{"compound": "amorphous InGaZnO4 of low density (4.75 g/cm³)", "system": "O atom (bonded to 2 In, 1 Ga and 1 Zn; 3.88 Å from the defect) at interstitial H (charge +1; as a hydroxyl; nearest metals In at 2.7 Å, In at 2.8 Å, Zn at 2.9 Å, In at 3.2 Å and In at 3.6 Å)", "method": "LAK on r²SCAN geometries", "remark": "such values missed their lab check; a learned potential made the glass; includes a lasting rearrangement of the glass", "¹⁷O quadrupolar coupling constant C_Q [MHz]": -2.86}